Computed values

Task: estimate the PBE result for monoclinic YInSi2O7 (C2, No. 5) (-3% [001] uniaxial strain).
Answer: lattice constant a 6.872 Å, lattice constant b 8.992 Å, lattice constant c 4.620 Å, density 4.417 g/cm³, mean distance to the nearest neighbour 1.743 Å and shortest distance from In to its first shell of neighbours 2.184 Å